BaGa<sub>2</sub>Si<sub>2</sub>O<sub>8</sub> (C2/c, no. 15)
functional: RPBE
static dielectric constant: 9.1
measured: BaGa2Si2O8 (phase not stated): static permittivity 7.6 (ceramic, at microwave frequency)

Ba<sub>6</sub>BiB<sub>3</sub>S<sub>12</sub> (P2<sub>1</sub>/c, no. 14)
functional: optB88-vdW
formation energy: -1.57 eV/atom